Calculated properties

According to r2SCAN+rVV10, MnC12N4H8Se2Cl2 (P-1, triclinic) has a ΔE_hull of 302 meV atom⁻¹, a cohesive energy per atom of 4.96 eV per atom and a crystallographic density D_x of 2.34 g/cc.
At the r2SCAN level, Rb3Y(AsO4)2 (P-3m1, trigonal) shows a mean Bader basin volume V_Bader of Rb of 25.3 Å3, a mean Bader basin volume V_Bader of Y of 12.4 Å3, a mean Bader basin volume V_Bader of As of 7.7 Å3 and a mean Bader basin volume V_Bader of O of 17.3 Å3.